Computed values

r2SCAN run on BaIr2GaP (space group I4mm), (101) surface, ending in Ga over Ir finished: vacuum work function = 4.0 eV
r²SCAN+rVV10 with HSE06 band edges run on Cd₂TeSe (space group I-42d), tellurium-site vacancy (V_Te), Δμ at the growth limit of lowest defect ΔHf (remark: further charges may be stable) finished: formation energy ΔEf with the Fermi level at the center of the bandgap = 1.43 eV
r²SCAN+rVV10 run on C₄H₆CaN₆O₈P₂ (space group P2₁/c) finished: monolayer electron affinity = 2.33 eV, layer thickness z_max − z_min from atomic coordinates = 8.38 Å, d_interlayer (bulk) = 8.40 Å, distance of closest approach between atoms of different layers = 1.77 Å
r²SCAN with HSE06 band edges run on AgZnPS₄ (space group Pna2₁), cobalt substituting for zinc (Co_Zn), Δμ at the growth limit of lowest defect ΔHf (remark: further charges may be stable) finished: formation energy at the VBM for charge state +1 = -0.21 eV, formation energy at the VBM for charge state 0 = 0.08 eV, formation energy at the VBM for charge state -1 = 2.19 eV
r²SCAN with HSE06 band edges run on Bi2MgO4 (space group C2/m), Mg on Bi's site finished: number of unpaired electrons (q = +1) = 0.00, number of unpaired electrons (q = 0) = 1, number of unpaired electrons (q = -1) = 0.00
HSE06 run on quartz (SiO₂) (space group P3₂21), boron–germanium defect pair (B_Si–Ge_Si) finished: pairing energy (B_Si⁰ + Ge_Si⁰ ⇌ (B_Si–Ge_Si)⁰, > 0 is attractive) = 0.10 eV
HSE06 run on monoclinic HfO2 (space group P21/c), Al on Hf's site next to Si on Hf's site finished: defect magnetic moment μ in the q = 0 state = 1 Bohr magnetons, defect magnetic moment μ in the q = -1 state = 0 Bohr magnetons
HSE06 run on diamond cubic Si (space group Fd-3m), selenium–selenium defect pair (Se_Si–Se_Si) finished: pairing energy (Se_Si⁺¹ + Se_Si⁺¹ ⇌ (Se_Si–Se_Si)⁺², > 0 is attractive) = 1.67 eV, pairing energy (Se_Si⁰ + Se_Si⁺¹ ⇌ (Se_Si–Se_Si)⁺¹, > 0 is attractive) = 1.81 eV, pairing energy (Se_Si⁰ + Se_Si⁰ ⇌ (Se_Si–Se_Si)⁰, > 0 is attractive) = 1.71 eV
r2SCAN run on YOF (space group P21/c), self-trapped hole finished: self-trapping energy EST = 0.79 eV, energy level above the valence band maximum = 2.05 eV, energy cost of the lattice distortion = 1.26 eV
r²SCAN+rVV10 with HSE06 band edges run on SrCaP2 (space group P-62m), C on P's site, site 4h at 1/3 2/3 0.31, in the growth that favours it most finished: formation energy at the VBM for charge state +1 = 2.65 eV, formation energy at the VBM for charge state 0 = 3.15 eV, formation energy at the VBM for charge state -1 = 4.12 eV
r2SCAN run on Ni-Pt compound Ni₅Pt₃ (space group Cmmm), (221) facet, terminated by Ni₅Pt₃ over Ni₅Pt₃ finished: vacuum work function = 5.0 eV
r2SCAN run on Sc-Co-In compound Sc₂CoIn (space group P4/mmm), (001) facet, terminated by In over Sc finished: vacuum work function = 4.0 eV